Simulation summary

RbCuWS4 [I-4]; r2SCAN meta-GGA; ρ: 4.19 g/cc; formation energy ΔE$_{cp}$ relative to the most competing phases: -18 meV atom⁻¹; E$_{coh}$ per atom: 4.37 eV/atom
CsPbBr3 [P63/mmc]; r²SCAN+rVV10; ρ: 4.96 g/cc; formation energy ΔE$_{cp}$ relative to the most competing phases: 45 meV atom⁻¹; E$_{coh}$ per atom: 3.11 eV/atom [expt.: CsPbBr3 (orthorhombic, Pnma): density 4.87 g/cm³ (300 K)]
Cs$_{2}$HBr [P4/mmm]; r²SCAN+rVV10; ρ: 4.31 g/cc; formation energy ΔE$_{cp}$ relative to the most competing phases: 28 meV atom⁻¹; E$_{coh}$ per atom: 2.50 eV/atom
Zr$_{2}$HfSi$_{3}$O$_{12}$ [Fddd]; PBE0; ρ: 5.42 g/cc
GaTi [Cmcm]; r2SCAN meta-GGA; ρ: 5.98 g/cc; formation energy ΔE$_{cp}$ relative to the most competing phases: 49 meV atom⁻¹; E$_{coh}$ per atom: 4.24 eV/atom; D(E$_{F}$): 0.74 per eV per atom
lithium metavanadate [C2/c]; DFT (PBE); ρ: 2.86 g/cc; formation energy ΔE$_{cp}$ relative to the most competing phases: 30 meV atom⁻¹; E$_{coh}$ per atom: 5.63 eV/atom [expt.: density 3.0005 g/cm³ (monoclinic)]
Ti$_{2}$B$_{2}$H$_{3}$ [R$\bar{3}$m]; r2SCAN meta-GGA; ρ: 4.23 g/cc; formation energy ΔE$_{cp}$ relative to the most competing phases: 144 meV atom⁻¹; E$_{coh}$ per atom: 4.68 eV/atom; D(E$_{F}$): 0.36 per eV per atom
Cu$_{2}$CaS$_{2}$ [Pnnm]; r2SCAN meta-GGA; ρ: 4.25 g/cc; formation energy ΔE$_{cp}$ relative to the most competing phases: 50 meV atom⁻¹; E$_{coh}$ per atom: 4.22 eV/atom